According to PET-OMAD-S (machine-learned potential), HfNiCuIn (F-43m, cubic) has a volume of 15.3 Å³ per atom. According to r²SCAN, FeB (P-6m2) (+2.25% biaxial strain in the (11-20) plane) (remark: without LO-TO splitting) has a highest phonon wavenumber at q = 0 (without LO–TO splitting) of 594 cm⁻¹.